Computed values

## the reaction CH3CH(CH3)OH* → CH3CH(CH3)O* + H* on Ru(0001) precovered with 2.5 acac per nm², 1.59 nm² cell, acac: acetylacetonate
harmonic transition-state theory on rev-vdW-DF2 results
remark: this method missed its lab check on clean surfaces' barriers; the barrier may be too high, as the path starts above the reactants' lowest state; may be too fast, as any rise to the separated fragments isn't counted
200 °C forward rate constant, log10(k/s⁻¹): 5.9
300 °C forward rate constant, log10(k/s⁻¹): 7.2
400 °C forward rate constant, log10(k/s⁻¹): 8.2

## reaction Ni(CH2CHCH2)(Cp)* → Ni(CH2CHCH2)* + (Cp)* on Ni/Si-terminated NiSi(111) precovered with 1.9 (Cp) per nm², in-plane cell area 1.54 nm²
harmonic transition-state theory on rev-vdW-DF2 results
remark: this method missed its lab check on clean surfaces' barriers; a lower path may have been missed; may be too fast, as any rise to the separated fragments isn't counted
200 °C forward rate constant, log10(k/s⁻¹): 6.2
300 °C forward rate constant, log10(k/s⁻¹): 7.6
400 °C forward rate constant, log10(k/s⁻¹): 8.7
log10(s_r) at 300 °C, with s_r the reactive sticking coefficient without blocking by the layer: 0.0

## Mo(NH3)Br(ad) → Mo(HBr)(NH2)(ad) step on the Mo/N termination of β-Mo2N(001)
harmonic transition-state theory on rev-vdW-DF2 results
remark: this method missed its lab check on barriers; the path's real top is probably higher; only an estimate, as no saddle converged
200 °C forward rate constant, log10(k/s⁻¹): -12.1
300 °C forward rate constant, log10(k/s⁻¹): -7.6
400 °C forward rate constant, log10(k/s⁻¹): -4.4
log10(k_−1/s⁻¹), reverse step, T = 300 °C: 5.7

## the reaction CH3C(C)CH3* → CH3C(C)CH2* + H* on Al-terminated D023-ZrAl3(110)
harmonic transition-state theory on r2SCAN+rVV10//rev-vdW-DF2 results
remark: the same calculation in rev-vdW-DF2 missed its lab check on barriers
200 °C forward rate constant, log10(k/s⁻¹): -0.6
300 °C forward rate constant, log10(k/s⁻¹): 1.7
400 °C forward rate constant, log10(k/s⁻¹): 3.4
log₁₀(k_−1/s⁻¹), reverse step, per site with θ = 1 for each reacting adsorbate, T = 300 °C: 3.2

## CoI2(a) → CoI(a) + I(a) on CoSi2(110)-Co/Si
harmonic transition-state theory on RPBE//rev-vdW-DF2 results
remark: DFT didn't follow the whole path
200 °C forward rate constant, log10(k/s⁻¹): 11.9
300 °C forward rate constant, log10(k/s⁻¹): 12.0
400 °C forward rate constant, log10(k/s⁻¹): 12.2
log₁₀(k_−1/s⁻¹), reverse step, per site with θ = 1 for each reacting adsorbate, T = 300 °C: 3.2

## SiH3CH3(a) → SiH2CH3(a) + H(a) on Ti5Si3(0001)-Si/Ti
harmonic transition-state theory on RPBE//rev-vdW-DF2 results
remark: the program warned about an electronic state; it probably has a faster way to split
200 °C forward rate constant, log10(k/s⁻¹): 8.2
300 °C forward rate constant, log10(k/s⁻¹): 9.1
400 °C forward rate constant, log10(k/s⁻¹): 9.7
log₁₀(k_−1/s⁻¹), reverse step, per site with θ = 1 for each reacting adsorbate, T = 300 °C: 1.5
log10 γ at 300 °C, γ = reaction probability per gas-surface collision: 0.0

## reaction Al(CH3)2(Cp)* → Al(CH3)2* + (Cp)* on Al-terminated Ni2Al3(10-11)
harmonic transition-state theory on optB88-vdW//rev-vdW-DF2 results
remark: the same calculation in rev-vdW-DF2 missed its lab check on barriers; an adsorbate's ring lies on the surface, and has nearly left its metal
200 °C forward rate constant, log10(k/s⁻¹): 13.0
300 °C forward rate constant, log10(k/s⁻¹): 13.1
400 °C forward rate constant, log10(k/s⁻¹): 13.1

## HCOOH* → HCOO* + H* on Cp-precovered Mo(321) (2.4 Cp/nm²), in-plane cell area 1.67 nm²
harmonic transition-state theory on optB88-vdW//rev-vdW-DF2 results
remark: the same calculation in rev-vdW-DF2 missed its lab check on clean surfaces' barriers; the layer has a lower arrangement that the search missed
200 °C forward rate constant, log10(k/s⁻¹): 11.0
300 °C forward rate constant, log10(k/s⁻¹): 11.4
400 °C forward rate constant, log10(k/s⁻¹): 11.6
log₁₀(k_−1/s⁻¹), reverse step, per site with θ = 1 for each reacting adsorbate, T = 300 °C: -0.8

## reaction AlH(iPr-amd)* → Al(iPr-amd)* + H* on Al/Cu-terminated η2-CuAl(001) (axes b < c < a), iPr-amd: N,N'-diisopropylacetamidinate
harmonic transition-state theory on r2SCAN+rVV10//rev-vdW-DF2 results
remark: the same calculation in rev-vdW-DF2 missed its lab check on barriers; the barrier may be far too high, as the path may not begin at the reactant's lowest pose
200 °C forward rate constant, log10(k/s⁻¹): 4.0
300 °C forward rate constant, log10(k/s⁻¹): 6.1
400 °C forward rate constant, log10(k/s⁻¹): 7.6
log₁₀(k_−1/s⁻¹), reverse step, per site with θ = 1 for each reacting adsorbate, T = 300 °C: 11.5

## the reaction CH4* → CH3* + H* on Al/Co-terminated CoAl(110) precovered with 7.7 CH3 per nm², 0.91 nm² cell
harmonic transition-state theory on rev-vdW-DF2 results
remark: this method missed its lab check on clean surfaces' barriers; the barrier may be too high, as the path starts above the reactants' lowest state; the program warned about an electronic state
200 °C forward rate constant, log10(k/s⁻¹): -3.9
300 °C forward rate constant, log10(k/s⁻¹): -1.6
400 °C forward rate constant, log10(k/s⁻¹): 0.1
log10(s_r) at 300 °C, with s_r the reactive sticking coefficient without blocking by the layer: -12.9

## reaction Rh(MeCp)(chd)* → Rh(cyclo[C(CH2)CHCHCHCH])(chd)* + H* on Rh(211) precovered with 11.2 H per nm², 1.78 nm² cell, chd: 1,3-cyclohexadiene
harmonic transition-state theory on optB88-vdW//rev-vdW-DF2 results
remark: the same calculation in rev-vdW-DF2 missed its lab check on clean surfaces' barriers; an adsorbate's ring lies on the surface, and has nearly left its metal; the saddle has no imaginary mode on a rigid slab; may be too fast, as any rise to the separated fragments isn't counted
200 °C forward rate constant, log10(k/s⁻¹): 5.1
300 °C forward rate constant, log10(k/s⁻¹): 6.3
400 °C forward rate constant, log10(k/s⁻¹): 7.2

## the reaction Hf(HF)(NH)F* → Hf(NH)F* + HF* on Hf/N-terminated HfN(100)
harmonic transition-state theory on r2SCAN+rVV10//rev-vdW-DF2 results
remark: the same calculation in rev-vdW-DF2 missed its lab check on barriers; freeing the products takes more than this barrier; a reactant or product has no intact minimum
200 °C forward rate constant, log10(k/s⁻¹): 8.8
300 °C forward rate constant, log10(k/s⁻¹): 9.5
400 °C forward rate constant, log10(k/s⁻¹): 10.0

## dissociation of adsorbed TaI5 into TaI4* and I* on Si-terminated TaSi2(10-12) bearing 6.5 CH3 per nm², in-plane cell area 1.53 nm²
harmonic transition-state theory on RPBE//rev-vdW-DF2 results
remark: the surface itself rearranges; an adsorbed state may be short-lived; may be too fast, as any rise to the separated fragments isn't counted; the reactant is unbound in this method, so this means little
200 °C forward rate constant, log10(k/s⁻¹): 9.2
300 °C forward rate constant, log10(k/s⁻¹): 9.8
400 °C forward rate constant, log10(k/s⁻¹): 10.2

## reaction CH3C(O)CHC(CH2)O* → CH3C(O)CHCCH2* + O* on Si-terminated IrSi(011) (axes b < a < c) precovered with 2.5 OH per nm², in-plane cell area 1.57 nm²
harmonic transition-state theory on r2SCAN+rVV10//rev-vdW-DF2 results
remark: the same calculation in rev-vdW-DF2 missed its lab check on clean surfaces' barriers
200 °C forward rate constant, log10(k/s⁻¹): -0.5
300 °C forward rate constant, log10(k/s⁻¹): 2.1
400 °C forward rate constant, log10(k/s⁻¹): 3.9
log₁₀(k_−1/s⁻¹), reverse step, per site with θ = 1 for each reacting adsorbate, T = 300 °C: 6.5

## elementary step Pt(CH3)F5* + H* → PtF5* + CH4* on Pt(111)
harmonic transition-state theory on optB88-vdW//rev-vdW-DF2 results
remark: the same calculation in rev-vdW-DF2 missed its lab check on barriers; the saddle is only one stage's, and another may be higher; DFT didn't follow the whole path
200 °C forward rate constant per site at unit coverages, log10(k/s⁻¹): -6.2
300 °C forward rate constant per site at unit coverages, log10(k/s⁻¹): -2.9
400 °C forward rate constant per site at unit coverages, log10(k/s⁻¹): -0.6
log₁₀(k_−1/s⁻¹), reverse step, per site with θ = 1 for each reacting adsorbate, T = 300 °C: -3.4

## reaction Zr(CH3O)(MeCp)2* → Zr(CH3O)(MeCp)* + (MeCp)* on Si-terminated ZrSi2(021) (axes c < a < b)
harmonic transition-state theory on rev-vdW-DF2 results
remark: this method missed its lab check on barriers; a much lower path may exist
200 °C forward rate constant, log10(k/s⁻¹): 1.7
300 °C forward rate constant, log10(k/s⁻¹): 3.7
400 °C forward rate constant, log10(k/s⁻¹): 5.1
log₁₀(k_−1/s⁻¹), reverse step, per site with θ = 1 for each reacting adsorbate, T = 300 °C: -2.6

## surface decomposition of CHNH2* to CHNH* + H* on the Al termination of NiAl(100)
harmonic transition-state theory on r2SCAN+rVV10//rev-vdW-DF2 results
remark: the same calculation in rev-vdW-DF2 missed its lab check on barriers
200 °C forward rate constant, log10(k/s⁻¹): 4.3
300 °C forward rate constant, log10(k/s⁻¹): 5.8
400 °C forward rate constant, log10(k/s⁻¹): 7.0
log₁₀(k_−1/s⁻¹), reverse step, per site with θ = 1 for each reacting adsorbate, T = 300 °C: -4.0

## reaction Cu(iPr-amd)* → Cu(CH3CH(CH3)NC(CH3)NC(CH3)CH3)* + H* on Al/Cu-terminated θ-CuAl2(101), iPr-amd: N,N'-diisopropylacetamidinate
harmonic transition-state theory on r2SCAN+rVV10//rev-vdW-DF2 results
remark: the same calculation in rev-vdW-DF2 missed its lab check on barriers
200 °C forward rate constant, log10(k/s⁻¹): 0.4
300 °C forward rate constant, log10(k/s⁻¹): 2.8
400 °C forward rate constant, log10(k/s⁻¹): 4.5
log₁₀(k_−1/s⁻¹), reverse step, per site with θ = 1 for each reacting adsorbate, T = 300 °C: 6.7
log10 γ at 300 °C, γ = reaction probability per gas-surface collision: 0.0

## reaction Ta(NH3)Cp(CO)4* → TaCp(CO)4* + NH3* on N-terminated ε-TaN(10-11)
harmonic transition-state theory on rev-vdW-DF2 results
remark: this method missed its lab check on barriers
200 °C forward rate constant, log10(k/s⁻¹): 5.9
300 °C forward rate constant, log10(k/s⁻¹): 7.3
400 °C forward rate constant, log10(k/s⁻¹): 8.2
log₁₀(k_−1/s⁻¹), reverse step, per site with θ = 1 for each reacting adsorbate, T = 300 °C: -2.8

## SiBrCl3* dissociation to SiBrCl2* and Cl* on C54-phase TiSi2(131) with mixed Si/Ti termination (indexed with a < b < c)
harmonic transition-state theory on RPBE//rev-vdW-DF2 results
remark: the reactant is unbound in this method, so this means little
200 °C forward rate constant, log10(k/s⁻¹): 12.6
300 °C forward rate constant, log10(k/s⁻¹): 12.6
400 °C forward rate constant, log10(k/s⁻¹): 12.6

## CCHCC(a) → CCCC(a) + H(a) on RuAl(110)-Al/Ru
harmonic transition-state theory on RPBE//rev-vdW-DF2 results
200 °C forward rate constant, log10(k/s⁻¹): 1.2
300 °C forward rate constant, log10(k/s⁻¹): 3.2
400 °C forward rate constant, log10(k/s⁻¹): 4.7
log₁₀(k_−1/s⁻¹), reverse step, per site with θ = 1 for each reacting adsorbate, T = 300 °C: 5.2

## OC(O)CFO(ads) → CFC(O)O(ads) + O(ads) on the Ir(100) surface
harmonic transition-state theory on r2SCAN+rVV10//rev-vdW-DF2 results
remark: the same calculation in rev-vdW-DF2 missed its lab check on barriers
200 °C forward rate constant, log10(k/s⁻¹): 4.2
300 °C forward rate constant, log10(k/s⁻¹): 5.5
400 °C forward rate constant, log10(k/s⁻¹): 6.5
log₁₀(k_−1/s⁻¹), reverse step, per site with θ = 1 for each reacting adsorbate, T = 300 °C: 1.0